Computed values

The reaction Si-Si + HCl → Si-Cl + H-Si of one molecule with one Si-Si bond in Si₄₀O₇₀ model of amorphous SiOₓ with x = 1.75 (one site selected for a low-lying transition state, d(Si–Si) = 2.35 Å, attacked Si with 3 O and 1 Si neighbors, leaving Si with 3 O and 1 Si, ∠ at the latter = 102°, 103° and 132° from this bond) was studied in PBE0-D3(BJ) on r2SCAN+rVV10 geometries (remark: the glass is a bond-switching model), where its computed gamma-point energy gap of the simulation cell before exposure to the molecule equals 6.37 eV, its computed Eg (supercell, Γ, pre-reaction complex) equals 6.36 eV and its computed Eg (supercell, Γ, product state) equals 6.42 eV. Within RPBE, the Σ = 5 (310) symmetric tilt boundary about [001] in fcc copper decorated with substitutional fluorine (1 F atom per 0.20 nm² of GB, loaded normal to the GB at 0 K, lateral dimensions fixed, 40-site bicrystal, minimum width 3.6 Å, GB spacing 12 Å, strain relative to the clean bicrystal length, tension positive) (remark: a rearranged structure's, as it has already given way in part) is found to have a normal stress at 9% elongation of 7.3 GPa and a normal stress at 12% elongation of 8.2 GPa. Within HSE06 on r2SCAN geometries, an O atom (bonded to 2 Ga and 1 Zn; 3.12 Å from the defect) at an O vacancy (charge +2; the missing O was bonded to 2 Ga and 1 Zn; nearest metals Ga at 2.7 Å, Ga at 3.2 Å, Ga at 3.3 Å, Zn at 3.4 Å and Ga at 3.5 Å) in amorphous Ga-Zn mixed oxide with a molar Ga-to-Zn ratio of 1:1 (remark: such values missed their lab check; a learned potential made the glass; includes a lasting rearrangement of the glass) is found to have a C_Q (e²qQ/h) of ¹⁷O of 4.57 MHz. The magnesium interstitial in romarchite (stannous oxide) was studied in HSE (remark: an unsure finite-size correction; a lower state may be missing; a less sure level; a charge may not be stable; this method missed its lab check), where its (+1/+2) thermodynamic transition level below the conduction band edge equals 0.10 eV and its (0/+1) thermodynamic transition level below the conduction band edge equals 0.03 eV. Within HISS, Ge on Si's site next to Pt on Si's site in diamond cubic Si (Fd-3m) (net spin 1 μB at charge +1 and 0 μB at charge 0) (remark: the spin is unsure; the pair isn't bound at some charges; this method missed its lab check) is found to have a (0/+1) thermodynamic transition level above the valence band edge of 0.50 eV and a (0/+1) thermodynamic transition level below the conduction band edge of 0.92 eV. Li migration by the vacancy mechanism in RhAl (Pm-3m) (on Al's site, paired with a vacancy of Al) was studied in r²SCAN, where its net Bader charge of the Li atom in the transition state equals 0.85 e, its transition-state lithium magnetic moment equals 0 μ_B, its relaxation volume ΔV_rel at the transition state equals -1.4 Å³, its nearest lithium-rhodium distance at the transition state equals 2.59 angstrom and its nearest lithium-aluminum distance at the transition state equals 2.92 angstrom. A Cl atom (bonded to Al; accepting an H bond from O) of intact adsorbed AlMeCl2 on amorphous HfO2 with 6.7 OH per nm² (coverage 0.84 per nm²) was studied in PBEsol ΔSCF on r2SCAN+rVV10 geometries (remark: not checked against measurements; one small patch, and a learned potential made the glass; partly dissociated, with a bond stretched by over 18%), where its core-level Cl 2p3/2 binding-energy shift (relative to Cl bonded to Al in gaseous AlMeCl2) equals -2.85 eV. A hydroxyl's O at an O vacancy holding two H (charge +2) in amorphous In-Ga-Zn-O (In:Ga:Zn = 3:2:1) was studied in LAK ΔSCF on r2SCAN geometries (remark: a learned potential made the glass; without the cell's charged background, about 0.2 eV higher per unit of positive charge), where its O 1s BE shift vs. the defect-free film's O mean (average of 8 sites) equals 1.79 eV, its O 1s core-level binding energy shift relative to the O average in the defect-free film (minimum over 8 sites) equals 1.09 eV, its highest of 8 site-resolved oxygen 1s binding-energy shifts, with the oxygen mean in the defect-free film taken as zero equals 2.15 eV, its mean O 1s binding-energy shift of the 3 sites coordinated by 2 In and 1 Ga, referenced to the mean for O in the defect-free film equals 1.74 eV and its mean O 1s binding-energy shift of the 4 sites coordinated by 1 In and 1 Ga, referenced to the mean for O in the defect-free film equals 2.01 eV. Within rev-vdW-DF2 on r2SCAN+rVV10 geometries, the reaction Si-C + HBr → Si-Br + H-C of one molecule with one Si-C bond in hydrogenated amorphous silicon-carbon alloy (a-SiC:H) with 42 at.% H (model composition Si₄₀C₄₄H₆₀) (avg. over 3 typical bond sites) (remark: barely checked against measurements; the glass is a bond-switching model; probably about 0.2 eV too low, to judge by coupled cluster on molecules; many such bonds gave no path; at some sites a higher saddle may lie on the way) is found to have an energy of the activated complex relative to the free gas and the bare glass of 2.44 eV and a ΔE‡ relative to the molecule's lowest minimum beside the bond of 0.97 eV. Within RPBE+D4, Mg at the CSL interface of Rh(111) with two graphene layers (one solute per 0.81 nm² of interface, 13:16 surface-cell match, rotation angle 13.9°, graphene under -1.6% and -1.6% in-plane strain) (remark: the same calculation in r2SCAN missed its lab check; an idealized interface, with no sites tried inside the graphene; its dispersion energy is unsure; its electronic state is unsure) is found to have a Rice-Wang change in cleavage work per impurity atom (negative when embrittling), impurity left on the Rh side of the cleaved interface of -0.23 eV. Within r2SCAN+rVV10 on r2SCAN geometries, cleavage on the (100) plane of Ti2N (P42/mnm) (anti-rutile-type structure, with a stepped cut in a cell of 3.02 × 9.87 Å) (remark: not checked against measurements; r2SCAN probably overstates the clean faces' magnetism) is found to have a relaxed W_sep (two-surface total, lowest-energy r2SCAN geometry found) of 6.08 J/m². Within HSE06 on r2SCAN+rVV10 geometries, wz-ZnO:Li,In with 25% Li and 25% In as percentages of all cation sites (zero external stress, single Zn₂₄Li₁₂In₁₂O₄₈ SQS cell, concerted ferroelectric switching via layered hexagonal geometry) is found to have a computed energy band gap (at the transition state) of 1.79 eV. The magnesium-gallium pair (Mg_Si–Ga_Si) in 4H-carborundum (No. 186) (4H polytype, charge -1, spin 1, on the hexagonal site of Si and the quasi-cubic site of Si, about C1 symmetry, nucleus: Si with 4 C at 1.85 to 1.89 Å, 3.76 Å from the atom with the most spin) was studied in HSE (remark: the ground state is unsure), where its Voronoi atomic spin population ρ equals 0.002 electrons, its l = 0 projected spin population in the atom's PAW sphere equals -0.003 electrons, its p-orbital spin population in the atom's PAW sphere equals -0.006 electrons and its Nd↑ − Nd↓ in the atom's PAW sphere equals 0.010 electrons. Within a mean-field microkinetic model on r2SCAN+rVV10//rev-vdW-DF2 (worse than guessing on published processes), thermal ALD of Ru on Ru(0001) from RuH2(PF3)4, then O2, then H2 (doses: 10 Pa for 2 s then 100 Pa for 10 s then 100 Pa for 10 s, with 5 s purges) (remark: this model missed its lab check; unlimited, CVD-like growth from an endless supply of gas; the precursor alone deposits more if its residues can form a compound) is found to have a net growth per cycle (GPC) of Ru at 400 °C of 0.83 atoms/nm². Within harmonic transition-state theory on RPBE//rev-vdW-DF2, the reaction Rh(acac)(cod)* → Rh(cod)* + acac* on Rh(111) precovered with 11.4 Al per nm² (1.57 nm² cell, acac: acetylacetonate, cod: 1,5-cyclooctadiene) (remark: a bond is so stretched that an adsorbate may be little more than its pieces; the layer has a lower arrangement that the search missed; the search may have missed a lower arrangement of the layer; may be too fast, as any rise to the separated fragments isn't counted) is found to have a log10 of the forward rate constant in s⁻¹ at 200 °C of 13.0, a log10 of the forward rate constant in s⁻¹ at 300 °C of 13.0 and a log10 of the forward rate constant in s⁻¹ at 400 °C of 13.0. Within G0W0@r2SCAN + r2SCAN+rVV10 relaxation energies, the oxygen interstitial in Al₂SbAs (No. 115) (chemically ordered alloy) (remark: not converged with the cell's size; a lower state may be missing; spin-orbit coupling matters here, and is left out; not checked against measurements) is found to have a (-1/0) thermodynamic transition level above the valence band edge of 0.51 eV. Within PBEsol ΔSCF on r2SCAN+rVV10 geometries, an N atom (in C2H6N; bonded to 2 C, and to Ge of the surface) of the adsorbed product of the step Ta(NMe2)5 → Ta(NMe2)4* + NMe2* on unpassivated germanium (100) in the p(2×2) tilted-dimer structure (areal coverage of 0.78 per square nanometer) (remark: its lab check passed, but had no case like this; the product may have lower forms) is found to have a BE(N 1s) relative to E_vac of the surface prior to adsorption (single-line experimental calibration) of 402.94 eV. Within rev-vdW-DF2, MoI₄ adsorbed on the Si-terminated Mo₃Si(110) surface pre-covered by 5.9 I nm⁻² (slab area 1.35 × 10⁻¹⁴ cm² per cell) is found to have a q_Bader(ads) of 0.00 e, an adsorption-induced work function change of -0.01 eV and a highest harmonic vibrational frequency of the adsorbate of 259 cm^-1. The silicon-nitrogen pair (Si_Ga–N_P) in zinc-blende gallium(III) phosphide (No. 216) (charge 0, spin 1/2, about Cs symmetry, nucleus: Ga with 4 P at 2.36 to 2.38 Å, 7.37 Å from the atom with the most spin, mean of 2 alike) was studied in r2SCAN on HSE06 geometries (remark: probably depends on the cell's size), where its Voronoi atomic spin population ρ equals 0.016 electrons. Within r²SCAN, the titanium-silicon pair (Ti_In–Si_In) in c-indium sesquioxide (charge +2, on the In site with 6 O at 2.13 to 2.23 Å, atom: Si with 4 O at 1.68 to 1.69 Å, part of the defect) is found to have a ground-state Bader charge of Si of 3.16 e. Those unreacted O-H bonds that were held in place (2 per cell) around the step B-O-H* + HfCl4 → B-O-HfCl3* + HCl (earlier: BCl3 binds at O-H and loses Cl as HCl, then H2O replaces the grafted group's Cl with OH, releasing HCl (twice)) on α-cristobalite SiO₂(101) slab bearing 4.9 single silanols (≡Si-OH) per square nanometer of surface (computational cell 1.6 nm² in area) was studied in finite-field PBEsol (remark: not checked against measurements; the product may have lower forms; each bond is taken as a local mode), where its total IR intensity of their stretching modes after the reaction step (electric field normal to the surface) equals 29 km/mol. an added Ir atom in a-HfAl₂O₅ (EF = (E_VBM + E_CBM)/2) was studied in PBEsol on r2SCAN geometries (remark: not checked against measurements; a learned potential made the glass), where its stable charge state q equals 1 e. The ligand transfer F* + B(CH3)3 → CH3* + BF(CH3)2, which hands CH3 to a top Al atom (originally bonded to 6 F) on α-AlF3(01-12) at its sixfold site (1.92 nm² cell) was studied in rev-vdW-DF2//r2SCAN+rVV10 (remark: r2SCAN+rVV10 missed its lab check on barriers; a higher saddle may lie on the way; a more strongly bound state lies off this path; the saddle may be that of another motion), where its highest overall barrier between any state and a later state, with the desorption step counted equals 1.10 eV. atomic H on the N-terminated ε-TaN(10-11) surface (9.5 H/nm² adlayer (8 per cell), weakest-bound atom in its most stable position, in the presence of the other adatoms) was studied in rev-vdW-DF2, where its z(H) − z(top atoms of clean surface) equals 1.05 angstrom, its r(H–nearest N) equals 1.03 angstrom, its nearest-neighbor H–H distance between this atom and the rest of the layer equals 2.44 angstrom and its Bader charge of the hydrogen atom equals 0.41 e. Within r2SCAN+rVV10, Pca21 Hf₀.₅Zr₀.₅O₂ with N replacing 3.12% of the anions and F replacing 3.12% of the anions (fully relaxed, single Hf₁₆Zr₁₆O₆₀N₂F₂ SQS) is found to have an effective coordination number of N of 4.0, an average bond length of N of 2.127 angstrom, an effective coordination number of F of 2.9 and an average bond length of F of 2.242 angstrom. the dissociation of adsorbed Si₂Cl₆ into adsorbed SiCl₂SiCl₃ and Cl on Ni/Si-terminated NiSi(010) (b < a < c setting) was studied in harmonic transition-state theory on RPBE//rev-vdW-DF2 (remark: DFT didn't follow the whole path; the reactant is unbound in this method, so this means little), where its log10 of the forward rate constant in s⁻¹ at 200 °C equals 3.5, its log10 of the forward rate constant in s⁻¹ at 300 °C equals 5.1 and its log10 of the forward rate constant in s⁻¹ at 400 °C equals 6.1. Within RPBE//rev-vdW-DF2, the reaction Si3H8* → SiH3SiH2* + SiH3* on Si-terminated MnP-type RhSi(011) (axes b < a < c) precovered with 4.4 CH2CHCH2 per nm² (slab area 1.58 × 10⁻¹⁴ cm² per cell) (remark: no saddle, and the path may rise further) is found to have a barrier along the proposed path, relative to the gas-phase reactant of 3.25 eV. dinickel silicide (Ni₂Si) (No. 62) (Co₂Si prototype, b < a < c setting, pure shear stress on (101) along [010], other strains free to relax) was studied in r²SCAN, where its strain perpendicular to the slip plane at a shear strain of 1.4% equals 0.0 %, its strain perpendicular to the slip plane at a shear strain of 3.5% equals 0.2 %, its strain perpendicular to the slip plane at a shear strain of 7% equals 0.6 %, its strain perpendicular to the slip plane at a shear strain of 10.5% equals 1.1 %, its strain perpendicular to the slip plane at a shear strain of 14% equals 1.6 % and its strain perpendicular to the slip plane at a shear strain of 17.5% equals 2.0 %. Within r2SCAN molecular dynamics, the recoil ejection of F from the surface of F/Al(111) at a coverage of 1.2 atoms/nm² (outermost F atom with 1 F-Al bond to the surface, recoil along the outward surface normal, 0.83 nm² cell, 0 K) (remark: this method missed its lab check on differences between elements' cohesive energies; the fragment may still share charge with the slab where its flight was stopped; from the kinematics of one elastic head-on hit from behind, so not a sputtering threshold) is found to have an incident He ion energy Ei at which T_max reaches the recoil threshold of 11.0 eV, an incident Ne ion energy Ei at which T_max reaches the recoil threshold of 6.32 eV, an incident Ar ion energy Ei at which T_max reaches the recoil threshold of 7.22 eV, an incident Kr ion energy Ei at which T_max reaches the recoil threshold of 10.5 eV, an incident Xe ion energy Ei at which T_max reaches the recoil threshold of 14.3 eV and a minimum electron kinetic energy needed to reach the recoil threshold of 52.0 keV. An O atom (bonded to 1 In and 2 Ga; 3.26 Å from the defect) at an O vacancy holding one H (charge -1; as H on metal; the missing O was bonded to 3 Ga; nearest metals Ga at 1.5 Å, Ga at 2.1 Å, Ga at 2.4 Å, Ga at 3.7 Å and Ga at 3.8 Å) in amorphous In-Ga-Zn-O (In:Ga:Zn = 1:4:1) was studied in r²SCAN (remark: not checked against measurements; a learned potential made the glass; metals trap two of the electrons, and in HSE06 such forms are almost never as stable as charge +1; without the cell's charged background, about 0.2 eV higher per unit of positive charge; with the core hole its sign may differ), where its initial-state contribution to the O 1s binding energy shift from the average over O atoms in the defect-free film equals -0.50 eV and its O 1s BE shift (initial state only, same atom, defective minus pristine) equals -0.01 eV. Within r2SCAN with semicore states, an In atom (bonded to 4 O at 2.00 to 2.14 Å) in amorphous In-Zn mixed oxide with a molar In-to-Zn ratio of 2:1 (undefected host, quenched structure no. 7) (remark: such values missed their lab check, which had only other elements; a learned potential made the glass) is found to have a ¹¹⁵In quadrupole coupling C_Q (eQV_zz/h) of -376 MHz. The recoil ejection of Mo from the surface of S/Mo(100) at a coverage of 2.5 atoms/nm² (θ = 0° kick along the outward normal to Mo, 7.046 eV, anchored by 9 Mo-Mo and 1 Mo-S bonds, 0.98 Å below the highest atom, 0.79 nm² cell, 0 K, single trajectory) was studied in r2SCAN molecular dynamics, where its pull-back force on Mo at 15.13 fs equals 3.59 eV/Å, its pull-back force on Mo at 31.7 fs equals 2.63 eV/Å, its pull-back force on Mo at 47.5 fs equals 2.25 eV/Å, its pull-back force on Mo at 69.68 fs equals 1.78 eV/Å, its pull-back force on Mo at 95.03 fs equals 1.31 eV/Å and its pull-back force on Mo at 124.76 fs equals 0.85 eV/Å.